DFT results

crystal; system; theory; remark; result
a free-standing (100) film of 6 cation layers cut from non-polar orthorhombic (Pbcn) ZrO2; indexed on a 5.0 × 5.6 × 5.2 Å cell, at +3% biaxial strain, bare; HSE06 on r2SCAN+rVV10 geometries; "this method missed its lab check; the Pbcn crystal isn't quite a minimum; the k-mesh can miss a band edge"; mean bulk-based ionization potential (IP) of the top and bottom surfaces 8.63 eV
a free-standing (10-10) film of 6 cation layers cut from wurtzite (P63mc) GaN; 2×1 cell, with 2 HCl taken up on each face per 33 Å² cell; r2SCAN+rVV10; "not checked against measurements; sensitive to the arrangement of H; the k-mesh can miss a band edge"; "mean IE of the two faces 7.09 eV; χ (mean of both faces) 5.04 eV; calculated VBM–CBM gap (counting any surface states) 2.05 eV"
a free-standing (101) film of 8 cation layers cut from polar orthorhombic (Pca21) HfO2; polar axis c, with 2 H2O taken up on each face and 1 × (H⁺ taken off on the positive face and H⁺ added on the negative face) per 36 Å² cell; one-shot HSE06 on r2SCAN+rVV10 orbitals and geometries; "not checked against measurements; sensitive to the arrangement of H; the k-mesh can miss a band edge"; "ionisation energy of the positively polarised face 7.53 eV; ionisation energy at the polarisation's negative face 6.06 eV; electron affinity χ of the positively poled surface 2.21 eV; electron affinity (negative polarization face) 0.74 eV; calculated VBM–CBM gap (counting any surface states) 5.32 eV"
unsupported 7-cation-layer Hf₀.₅Zr₀.₅O₂ (101) slab cleaved from the monoclinic P21/c phase; alternately stacked hafnium and zirconium planes, uncoated; one-shot HSE06 on r2SCAN+rVV10 orbitals and geometries; "this method missed its lab check; the k-mesh can miss a band edge"; mean bulk-based ionization potential (IP) of the top and bottom surfaces 7.02 eV
substrate-free brookite-type TiO₂ film ((100) orientation, 6 cation layers); indexing cell 9.2 Å × 5.4 Å × 5.1 Å, NH₃ uptake of 1 per 28 Å² per side; r2SCAN+rVV10; "the same calculation in HSE06 missed its lab check; sensitive to the arrangement of H; the k-mesh can miss a band edge"; mean bulk-based ionization potential (IP) of the top and bottom surfaces 6.12 eV